Calculated properties

Compound; Method; Remark; log10 of the desorption rate constant in s⁻¹ at 200 °C; log10 of the desorption rate constant in s⁻¹ at 300 °C; log10 of the desorption rate constant in s⁻¹ at 400 °C
CH4_ads on molybdenum (110); detailed balance with unit sticking on rev-vdW-DF2; this method missed its lab check on binding energies; 11.2; 11.2; 11.2
AlCl3 on Rh(211); detailed balance with unit sticking on rev-vdW-DF2; "this method missed its lab check on binding energies; some starts fell apart, so it may be short-lived"; -15.1; -9.6; -5.8